DFT results

According to DFT-r2SCAN, Y2MgSnO6 (space group R3, No. 146) has an electron occupation of the 2p subshell per oxygen atom of 5.1 and an oxygen 2p band centre (filled states only, valence band top at zero) of -1.51 eV.

According to DFT-r2SCAN, Mn3Ni4Zn (space group R-3m, No. 166) has an electron occupation of the 3d subshell per manganese atom of 5.7, a centre of gravity of the occupied Mn 3d states with respect to the Fermi energy of -2.97 eV, an electron occupation of the 3d subshell per nickel atom of 8.8, a centre of gravity of the occupied Ni 3d states with respect to the Fermi energy of -2.72 eV, an electron occupation of the 3d subshell per zinc atom of 10 and a centre of gravity of the occupied Zn 3d states with respect to the Fermi energy of -7.48 eV.

At the DFT-r2SCAN level, La3N2Se (space group Cmcm) shows an electron occupation of the 5d subshell per lanthanum atom of 1.5, a centre of gravity of the occupied La 5d states with respect to the Fermi energy of -3.19 eV, an electron occupation of the 4f subshell per lanthanum atom of 0.2, a centre of gravity of the occupied La 4f states with respect to the Fermi energy of -2.76 eV, an electron occupation of the 2p subshell per nitrogen atom of 3.8 and a centre of gravity of the occupied N 2p states with respect to the Fermi energy of -3.04 eV.

At the r²SCAN+rVV10 level, LiGdPo2 (space group R-3m, No. 166) shows an electron occupation of the 5d subshell per gadolinium atom of 1.9, a gadolinium 5d band centre (filled states only, valence band top at zero) of -2.40 eV, an electron occupation of the 4f subshell per gadolinium atom of 7.1, a gadolinium 4f band centre (filled states only, valence band top at zero) of -5.53 eV, an electron occupation of the 6p subshell per polonium atom of 4.7 and a polonium 6p band centre (filled states only, valence band top at zero) of -2.01 eV.

According to DFT-r2SCAN, LaAg2Zn10 (space group Fmmm) has an electron occupation of the 3d subshell per zinc atom of 10 and a centre of gravity of the occupied Zn 3d states with respect to the Fermi energy of -7.49 eV.

At the r²SCAN+rVV10 level, Na5ICl4 (space group I4/m, No. 87) shows an electron occupation of the 5p subshell per iodine atom of 5.7, an iodine 5p band centre (filled states only, valence band top at zero) of -0.42 eV, an electron occupation of the 3p subshell per chlorine atom of 5.8 and a chlorine 3p band centre (filled states only, valence band top at zero) of -1.41 eV.

At the r²SCAN+rVV10 level, NaLiY2Te4 (space group P2/m, No. 10) shows an electron occupation of the 4d subshell per yttrium atom of 1.8, an electron occupation of the 5s subshell per tellurium atom of 1.7, a tellurium 5s band centre (filled states only, valence band top at zero) of -10.32 eV, an electron occupation of the 5p subshell per tellurium atom of 4.8 and a tellurium 5p band centre (filled states only, valence band top at zero) of -1.90 eV.

At the r²SCAN+rVV10 level, La3YBi3 (space group P213, No. 198) shows an electron occupation of the 5d subshell per lanthanum atom of 2.2, a centre of gravity of the occupied La 5d states with respect to the Fermi energy of -2.14 eV, an electron occupation of the 4f subshell per lanthanum atom of 0.1, a centre of gravity of the occupied La 4f states with respect to the Fermi energy of -1.69 eV, an electron occupation of the 4d subshell per yttrium atom of 1.9 and a centre of gravity of the occupied Y 4d states with respect to the Fermi energy of -1.98 eV.

At the DFT-r2SCAN level, TmRhAl (space group Pnma, No. 62) shows an electron occupation of the 5d subshell per thulium atom of 2.0, a centre of gravity of the occupied Tm 5d states with respect to the Fermi energy of -2.61 eV, an electron occupation of the 4d subshell per rhodium atom of 8.5, a centre of gravity of the occupied Rh 4d states with respect to the Fermi energy of -2.74 eV, an electron occupation of the 3p subshell per aluminum atom of 2.1 and a centre of gravity of the occupied Al 3p states with respect to the Fermi energy of -3.02 eV.

According to DFT-r2SCAN, W2Ru5ZnB2 (space group P4/mbm, No. 127) has an electron occupation of the 5d subshell per tungsten atom of 4.7, a centre of gravity of the occupied W 5d states with respect to the Fermi energy of -3.10 eV, an electron occupation of the 4d subshell per ruthenium atom of 7.3, a centre of gravity of the occupied Ru 4d states with respect to the Fermi energy of -3.12 eV, an electron occupation of the 3d subshell per zinc atom of 9.9 and a centre of gravity of the occupied Zn 3d states with respect to the Fermi energy of -7.13 eV.

At the DFT-r2SCAN level, Pr4B4O11F2 (space group C2/c, No. 15) shows an electron occupation of the 2p subshell per fluorine atom of 5.6 and a fluorine 2p band centre (filled states only, valence band top at zero) of -3.71 eV.

According to DFT-r2SCAN, NiPdGaAl (space group F-43m, No. 216) has an electron occupation of the 4p subshell per gallium atom of 2.4, a centre of gravity of the occupied Ga 4p states with respect to the Fermi energy of -4.47 eV, an electron occupation of the 3p subshell per aluminum atom of 2.2 and a centre of gravity of the occupied Al 3p states with respect to the Fermi energy of -4.59 eV.

According to DFT-r2SCAN, TaNb5Sn2 (space group P-4m2) has an electron occupation of the 5p subshell per tin atom of 2.9 and a centre of gravity of the occupied Sn 5p states with respect to the Fermi energy of -3.22 eV.

According to DFT-r2SCAN, Sr2MnPd4Ge3 (space group P-4m2) has an electron occupation of the 4p subshell per germanium atom of 3.2 and a centre of gravity of the occupied Ge 4p states with respect to the Fermi energy of -2.96 eV.

At the DFT-r2SCAN level, RhBiAs (space group P21/c, No. 14) shows an electron occupation of the 4d subshell per rhodium atom of 8.3, a centre of gravity of the occupied Rh 4d states with respect to the Fermi energy of -3.01 eV, an electron occupation of the 6s subshell per bismuth atom of 1.8, a centre of gravity of the occupied Bi 6s states with respect to the Fermi energy of -11.06 eV, an electron occupation of the 6p subshell per bismuth atom of 3.0 and a centre of gravity of the occupied Bi 6p states with respect to the Fermi energy of -3.07 eV.

According to DFT-r2SCAN, PuAgSn (space group P63/mmc, No. 194) has an electron occupation of the 6d subshell per plutonium atom of 2.5, a centre of gravity of the occupied Pu 6d states with respect to the Fermi energy of -2.90 eV, an electron occupation of the 5f subshell per plutonium atom of 5.4, a centre of gravity of the occupied Pu 5f states with respect to the Fermi energy of -1.14 eV, an electron occupation of the 4d subshell per silver atom of 9.7 and a centre of gravity of the occupied Ag 4d states with respect to the Fermi energy of -5.17 eV.